At the RPBE at r2SCAN's lattice level, C on As's site next to Si on Al's site in zinc-blende AlAs (F-43m) (charge 0, C3v symmetry, local vibrational mode: the 2nd highest of 5 found about its light atoms, 2-fold degenerate) (remark: further local modes may be missing) shows a harmonic mode frequency ω (64-site supercell, Brillouin zone sampled at one point) of 566 cm-1. According to binary-encounter-Bethe (BEB) theory on G0W0 levels//ωB97X-D3(BJ), gaseous TiF4 (name: titanium tetrafluoride) (remark: not checked against measurements) has a σ_ion (total, electron impact, 500 eV) of 4.81 Å² and a σ_ion (total, electron impact, 1000 eV) of 3.08 Å². According to r2SCAN+rVV10, the band of the bend of CH bonded to two C and Ru (mixed with the C-C stretch of CH bonded to two C and Ru; the 3rd highest in wavenumber of 6 such; 2 modes per cell) at the reacting site after the step RuCp2 → Ru(C5H5)* + C5H5* on pristine Ir(111) slab (1.0 nm² cell) (remark: not checked against measurements; the product may have lower forms) has an integrated IR absorption intensity per cell, polarised along the surface normal of 0.5 km/mol. According to r2SCAN meta-GGA, Be_i in amorphous Ta40W35Si25 (relaxed from the largest voids, mean over sites) (remark: this method missed its lab check; a learned potential made the glass; the glass settled further at some sites; single hops understate the barrier to diffusion) has a lowest single-hop migration barrier of 1.49 eV and an E_sol at the TS of the minimum-barrier hop (vs. bulk Be) of 1.35 eV.